| Formula | Symmetry | Functional | Mean electron mass [electron masses] |
|---|---|---|---|
| CFN | I4mm | r2SCAN+D3(BJ) | 0.77 |